When a film of Ca4P2O (001) on AlN (10-10) is calculated with r2SCAN+rVV10 with HSE06 band edges, the VBO (Ca4P2O relative to AlN) is 1.69 eV and the CBO (Ca4P2O relative to AlN) is -1.91 eV.

When a film of tetragonal GeO2 (100) on MgO (100) is calculated with r2SCAN+rVV10 with HSE06 band edges, the VBO (GeO2 relative to MgO) is 0.105 eV and the CBO (GeO2 relative to MgO) is -2.84 eV.

When a film of trigonal GeO2 (10-10) on ScAl3N4 (010) [wurtzite (11-20)] is calculated with r2SCAN+rVV10 with HSE06 band edges, the VBO (GeO2 relative to ScAl3N4) is -1.35 eV and the CBO (GeO2 relative to ScAl3N4) is -0.962 eV.

We ran r2SCAN+rVV10 with HSE06 band edges on a film of rhombohedral GeTe (11-20) on MgV2O6 (001) and found that its VBO (GeTe relative to MgV2O6) is 3.03 eV and its CBO (GeTe relative to MgV2O6) is -0.249 eV.

We ran r2SCAN+rVV10 with HSE06 band edges on a film of ZnGeN2 (100) on BeO (10-10) and found that its VBO (ZnGeN2 relative to BeO) is 1.99 eV and its CBO (ZnGeN2 relative to BeO) is -4.35 eV.

When P63mc BeO(10-10) on P42/mnm MgF2(110), fit 2 is calculated with r2SCAN+rVV10 with HSE06 band edges, the VBO (BeO relative to MgF2) is 2.32 eV and the CBO (BeO relative to MgF2) is 2.29 eV.

When P63/mmc GaSe(0001) on Fm-3m BaS(100) is calculated with r2SCAN+rVV10 with HSE06 band edges, the VBO (GaSe relative to BaS) is -0.264 eV and the CBO (GaSe relative to BaS) is -1.54 eV.

When a film of Sr2ZnN2 (001) on Sb2Te3 (0001) is calculated with r2SCAN+rVV10 with HSE06 band edges, the VBO (Sr2ZnN2 relative to Sb2Te3) is 0.171 eV and the CBO (Sr2ZnN2 relative to Sb2Te3) is 1.58 eV.